Ba₃Ga₄ (Immm) by r²SCAN -> bulk modulus 28 GPa
ZnSnAsP (I2₁2₁2₁) by HSE -> formation energy -0.25 eV per atom